r²SCAN+rVV10 with HSE06 band edges run on HfSSe/SnS2 vdW heterojunction finished: E_c(HfSSe) - E_c(SnS2) = 0.134 eV
r²SCAN+rVV10 with HSE06 band edges run on MoSeTe/MoxW1−xSe2 (x = 0.5) vdW heterojunction finished: E_c(MoSeTe) - E_c(Mo0.5W0.5Se2) = 0.222 eV